Calculated properties

A V_Zr^{0} center in ScZrRu2 in Fm-3m, cubic (calculated in a cell of 32 atoms) was studied in OFR2, where its density of states within about 0.4 eV of the Fermi level equals 0.714 states/eV per atom.

InBi in P4/nmm, tetragonal was studied in BLYP, where its density of states within about 0.4 eV of the Fermi level equals 0.319 states/eV per atom.

A Pd_Mn center in AlB2-type MnB2 (1-in-8 replacement) was studied in HSE06 (remark: not the ground state), where its density of states within about 0.4 eV of the Fermi level equals 0.314 states/eV per atom, its spin polarisation near the Fermi level equals 37.57 %, its net spin moment of the cell equals 25.63 μB and its largest spin moment on one atom equals 3.829 μB.

Within WC, an As_Sn center (6-fold site) in Au6AgSn8 in R-3, rhombohedral (1-in-16 replacement) is found to have a density of states within about 0.4 eV of the Fermi level of 0.396 states/eV per atom.

Within HSE06, Ca5PdGa2 in Fmmm, orthorhombic (remark: doubtful: it relaxed to a cell whose proportions differ from the given one's by over 8%) is found to have a density of states within about 0.4 eV of the Fermi level of 0.582 states/eV per atom.

A neutral B interstitial in MgPt5Ag2 in C2/m (32-atom cell) was studied in BLYP, where its density of states within about 0.4 eV of the Fermi level equals 0.615 states/eV per atom.

Within HSE06, a Zr_Nb center in TiNbWO8 in Amm2, orthorhombic (1-in-4 replacement) (remark: doubtful: the cell isn't fully relaxed) is found to have a density of states within about 0.4 eV of the Fermi level of 0.006 states/eV per atom, a net spin moment of the cell of 5 μB and a largest spin moment on one atom of 0.890 μB.

An Al_Pt center in YPt2Ge in P63/mmc, hexagonal (1-in-16 replacement) was studied in rev-vdW-DF2, where its density of states within about 0.4 eV of the Fermi level equals 0.413 states/eV per atom.